r²SCAN run on TaO(PO4) (P4/n), at 300 K finished: frequency below which heat is carried (50%) = 86 cm-1, frequency below which heat is carried (90%) = 255 cm-1